crystal  system  functional  remark  stable charge across the gap of In0.5Ga0.5As [e]
interstitial H near the interface of Al2O3 on cation-terminated In0.5Ga0.5As(001)  0.1 Å into the amorphous Al2O3 from interface 1, the upper cation-terminated (001) face of In0.5Ga0.5As against Al2O3, bonded to 1 O at charge +1, bonded to 1 O at charge -1  HISS  one site in one model; shallow levels aren't counted  1